DFT results

Q: What does DFT (PBEsol) give for ThAsS (P4/nmm, No. 129)?
A: The ω<sub>log</sub> is 13.8 meV and the λ × mean-squared phonon energy is 90 meV².

Q: What does r2SCAN+rVV10 give for TlI<sub>5</sub> (P-1, No. 2)?
A: The magnetization M is 0.00 Bohr magnetons per atom.

Q: What does PBE, from the Fermi surface give for IrTiSc (Pnma, No. 62)?
A: The average unscreened plasma frequency is 2.55 eV.

Task: estimate the r2SCAN meta-GGA result for half-Heusler ScAuSn (F-43m).
Answer: E<sub>form</sub> -0.85 eV per atom

Q: What does r2SCAN+rVV10, averaged at 300 K give for thallium bismuth disulfide (R-3m, No. 166)?
A: The avg. m<sub>h</sub>* is 0.25 mₑ.

Q: What does r2SCAN+rVV10, from the optical spectrum give for In<sub>2</sub>PdMg<sub>2</sub> (I4/mmm, No. 139)?
A: The conduction-electron plasma energy is 8.07 eV.

Q: What does DD-r2SCANH with spin-orbit coupling give for BaAsO<sub>2</sub>I (Ama2, No. 40)?
A: The DD-r2SCANH minimum direct gap minus fundamental gap is 0.22 eV.

Task: estimate the r2SCAN meta-GGA result for ScCoSb (Pnma).
Answer: mean atomic volume 18.0 Å³ per atom